compound  symmetry  case  functional  result
HfVS₃Se  Pm, No. 6  -  BEEF-vdW  density of electronic states g(E) within roughly 0.2 eV on either side of the Fermi level 0.458 states/eV per atom; electron spin polarization in an energy window around E_F 86.86 %; highest spin moment of any atom 1.155 μ_B
Zr2CoNi3Ge3  Amm2  +1% biaxial strain in the (001) plane  DFT (r2SCAN)  maximum first-shell bond length around nickel 2.925 Å; lattice strain Δd/d_0 of the (001) planes -0.730 %